{"formula": "Mo(NH)Cl* → MoCl* + NH* on the Mo/N-terminated β-Mo2N(001) surface", "xc": "rev-vdW-DF2", "TS Mo···N distance (bond cleavage) [angstrom]": 2.78, "magnitude of the imaginary vibrational wavenumber at the saddle point, slab kept rigid [cm^-1]": 299, "net atomic Bader charges summed over the adsorbate in the transition state [e]": -0.78, "ZPVE correction to the forward barrier height [eV]": -0.03}
{"formula": "reaction Mo((CH3)3CN)2(N(CH3)2)2* → Mo((CH3)3CN)(N(CH3)2)2* + (CH3)3CN* on Mo(110) precovered with 1.7 N(CH3)2 per nm²", "case": "A = 1.75 nm²", "xc": "rev-vdW-DF2", "TS Mo···N distance (bond cleavage) [angstrom]": 2.45, "magnitude of the imaginary vibrational wavenumber at the saddle point, slab kept rigid [cm^-1]": 112, "net atomic Bader charges summed over the adsorbate in the transition state [e]": -1.78, "ZPVE correction to the forward barrier height [eV]": -0.08}